First-principles data

| crystal | symmetry | system | theory | remark | result |
|---|---|---|---|---|---|
| LiAg3Ru2O6 | C2/m, monoclinic | - | r2SCAN | without LO-TO splitting | top optical phonon 631 cm⁻¹ |
| CaSi2O5 | P-1, triclinic | p-type transport | r²SCAN with spin–orbit coupling | - | Seebeck coefficient at 900 K (doping 1e+18 per cm³) 774 μV/K; Seebeck coefficient at 900 K (doping 1e+19 per cm³) 576 μV/K; Seebeck coefficient at 900 K (doping 1e+20 per cm³) 378 μV/K; Seebeck coefficient at 900 K (doping 1e+21 per cm³) 181 μV/K |